AlRu (Pm-3m), random substitution of aluminum by phosphorus, concentration 24% on the aluminum sublattice, 11.8 per 100 sites overall
functional: DFT (PBEsol)
shortest distance from P to the nearest P: 2.92 Å
shortest distance from P to the nearest Al: 2.81 Å
shortest distance from P to the nearest Ru: 2.31 Å
shortest distance from Al to the nearest Al: 2.79 Å
shortest distance from Al to the nearest Ru: 2.45 Å
shortest distance from Ru to the nearest Ru: 2.72 Å